Computed values

compound, symmetry, case, method, result
tetragonal tristrontium aluminate, "I4/mmm, No. 139", -, the Bethe-Salpeter equation (on r2SCAN's bands), E_b^BSE (lowest singlet exciton) 0.824 eV; ΔE_ST 22.4 meV; offset above S_1 of the lowest singlet exciton that is not optically dark 675 meV
orthorhombic zinc chromate, "Cmcm, No. 63", -, the Bethe-Salpeter equation (on r2SCAN's bands), E_b^BSE (lowest singlet exciton) 0.865 eV; ΔE_ST 445.2 meV; first bright exciton's oscillator strength in its most strongly absorbed polarisation 1.9 per nm³; first bright exciton's total oscillator strength 0.63 per nm³; offset above S_1 of the lowest singlet exciton that is not optically dark 0.000 meV; first bright exciton energy above S_1 204 meV
sulvanite copper niobium sulfide, "P-43m, No. 215", -, the Bethe-Salpeter equation (on r2SCAN's bands), E_b^BSE (lowest singlet exciton) 0.460 eV; first bright exciton energy above S_1 180 meV; offset above S_1 of the lowest singlet exciton that is not optically dark 0.000 meV; first bright exciton's total oscillator strength 0.81 per nm³; first bright exciton's oscillator strength in its most strongly absorbed polarisation 0.8 per nm³; ΔE_ST 175.1 meV
rhombohedral B2 O6 Sr1 Ti1, "R-3, No. 148", -, the Bethe-Salpeter equation (on r2SCAN's bands), E_b^BSE (lowest singlet exciton) 1.377 eV; ΔE_ST 169.6 meV; first bright exciton's oscillator strength in its most strongly absorbed polarisation 0.8 per nm³; first bright exciton's total oscillator strength 0.55 per nm³; offset above S_1 of the lowest singlet exciton that is not optically dark 46 meV; first bright exciton energy above S_1 61 meV
monoclinic strontium aluminum fluoride, "P21/c, No. 14", -, the Bethe-Salpeter equation (on r2SCAN's bands), E_b^BSE (lowest singlet exciton) 1.488 eV; ΔE_ST 195.8 meV; offset above S_1 of the lowest singlet exciton that is not optically dark 0.000 meV
cubic Cl6 Na1 Rb2 Tm1, "Fm-3m, No. 225", -, the Bethe-Salpeter equation (on r2SCAN's bands), E_b^BSE (lowest singlet exciton) 1.877 eV; ΔE_ST 221.9 meV; first bright exciton's oscillator strength in its most strongly absorbed polarisation 4.0 per nm³; first bright exciton's total oscillator strength 4.00 per nm³; offset above S_1 of the lowest singlet exciton that is not optically dark 436 meV; first bright exciton energy above S_1 436 meV
monoclinic ordered Sr0.5Ca0.5TiGeO5, "P21, No. 4", -, the Bethe-Salpeter equation (on r2SCAN's bands), E_b^BSE (lowest singlet exciton) 1.049 eV; ΔE_ST 137.3 meV; first bright exciton's oscillator strength in its most strongly absorbed polarisation 4.5 per nm³; first bright exciton's total oscillator strength 1.50 per nm³; offset above S_1 of the lowest singlet exciton that is not optically dark 0.000 meV; first bright exciton energy above S_1 162 meV
orthorhombic Mg2 S4 Sn1, "Pnma, No. 62", -, the Bethe-Salpeter equation (on r2SCAN's bands), E_b^BSE (lowest singlet exciton) 0.305 eV; first bright exciton's oscillator strength in its most strongly absorbed polarisation 0.9 per nm³; first bright exciton's total oscillator strength 0.30 per nm³; offset above S_1 of the lowest singlet exciton that is not optically dark 36 meV; first bright exciton energy above S_1 36 meV
CaCo2O4, Pnma, -, the Bethe-Salpeter equation (on r2SCAN's bands), E_b^BSE (lowest singlet exciton) 0.660 eV; ΔE_ST 544.7 meV; offset above S_1 of the lowest singlet exciton that is not optically dark 39 meV
orthorhombic Dy2 O4 Sr1, "Pnma, No. 62", -, the Bethe-Salpeter equation (on r2SCAN's bands), E_b^BSE (lowest singlet exciton) 0.511 eV; ΔE_ST 34.2 meV; offset above S_1 of the lowest singlet exciton that is not optically dark 301 meV
rhombohedral Al2 Bi1 Nd1 O6, "R3, No. 146", gap: G0W0, the Bethe-Salpeter equation (on r2SCAN's bands), E_b^BSE (lowest singlet exciton) 0.268 eV; first bright exciton energy above S_1 0.000 meV; offset above S_1 of the lowest singlet exciton that is not optically dark 0.000 meV; first bright exciton's total oscillator strength 0.83 per nm³; first bright exciton's oscillator strength in its most strongly absorbed polarisation 2.5 per nm³
melilite-type Ba2MgGe2O7, -, -, the Bethe-Salpeter equation (on r2SCAN's bands), E_b^BSE (lowest singlet exciton) 0.755 eV; ΔE_ST 262.7 meV; first bright exciton's oscillator strength in its most strongly absorbed polarisation 0.2 per nm³; first bright exciton's total oscillator strength 0.159 per nm³; offset above S_1 of the lowest singlet exciton that is not optically dark 0.000 meV; splitting between the lowest singlet exciton and the first bright exciton 0.000 meV